formula, space group, case, functional, effective mass of electrons [m0]
ordered Ge0.25Si0.75O2, #47, at p = 15 GPa, GLLB-SC, 0.52
BaSrTiSnO6, #47, at p = 2.5 GPa, GLLB-SC, 0.45
HfGeSi4N8, #6, -, PBEsol, 0.56
ordered Sc0.5Al0.5N, #187, -, RPBE, 0.25